Task: estimate the GGA-PBEsol result for neutral Zn_Ti in tetragonal ZnTiN2 (I-42d) (40-atom cell).
Answer: net spin moment of the cell 1.997 μB and largest spin moment on one atom 0.189 μB

Task: estimate the MACE-MPA-0 (machine-learned potential) result for tetragonal MgCo5Ga4 (P4/mmm).
Answer: lowest optical phonon at the zone centre (negative if imaginary) 73.43 cm⁻¹

Task: estimate the vdW-DF2 result for HfCoSi (Pnma).
Answer: volume 15 Å³/atom

Q: What does HSE give for the (11-20) surface of BaNiSn2 (R-3m) (4.3 Å film)?
A: The density of states within about 0.2 eV of the Fermi level is 0.377 states/eV per atom.

Q: What does vdW-DF2 give for rhombohedral Ti3NiS6(11-20) surface (R-3) (8.6 Å film)?
A: The work function is 5.7 eV.

Task: estimate the HSE result for a (11-20)-oriented film of Gd2O3 (about 7 Å thick, with Ga for the outermost Gd).
Answer: largest spin moment on one atom 6.843 μB

Task: estimate the r²SCAN+SOC result for orthorhombic V2Ru2Ga(010) surface (Cmcm) (10.6 Å film).
Answer: surface energy 3.3 J/m2

Q: What does N12 give for In7P6As (R3m)?
A: The calculated widest gap near the Fermi level is 0.411 eV and the calculated gap between filled and empty levels is 0.411 eV.

Task: estimate the optPBE-vdW result for a neutral Ru vacancy in RuRh5Pd2 (I4/mmm) (32-atom cell).
Answer: density of states within about 0.4 eV of the Fermi level 1.373 states/eV per atom

Q: What does GGA-PBEsol give for Sn_Sb (site 4 of 5) in orthorhombic Ga3Al3PSb5 (Pmm2) (1 in 10)?
A: The substitution energy is 0.8 eV.

Task: estimate the r²SCAN+rVV10 result for orthorhombic CoSi(100) surface (Pnma) (10.6 Å film).
Answer: density of states within about 0.2 eV of the Fermi level 0.429 states/eV per atom, spin polarisation near the Fermi level -8.71 % and largest spin moment on one atom 1.346 μB

Q: What does GGA-PBEsol give for Pb substituting for Mn (4-fold site) in YMn7O12 (Im-3) (1 in 14) (remark: not the ground state)?
A: The mean distance from the doped site to its 4 nearest neighbours is 2.376 Å and the change in volume per atom is 4.067 %.

Q: What does GGA-PBEsol give for Ge_Ga in hexagonal Zr2Pt2GaAl (P-6m2) (1 in 6)?
A: The density of states within about 0.4 eV of the Fermi level is 0.613 states/eV per atom.

Q: What does GAM give for Ba_Sr (next to 1 Au and 2 Pd) in tetragonal Sr8Pd5Au (I-4) (1 in 16) (remark: doubtful: it includes the strain energy of another functional's geometry)?
A: The substitution energy is 0.1 eV.

Q: What does MACE-MPA-0+D3(BJ) (machine-learned potential) give for MgAl2Se4 (R-3m)?
A: The volume is 24 Å³/atom.

Q: What does r²SCAN give for Ta_Nb in rhombohedral Nb2Cr3Fe (R-3m) (1 in 8)?
A: The lattice constant a is 4.806 Å, the lattice constant c is 12.35 Å, the mean distance from the doped site to its 16 nearest neighbours is 2.893 Å and the change in volume per atom is -0.117 %.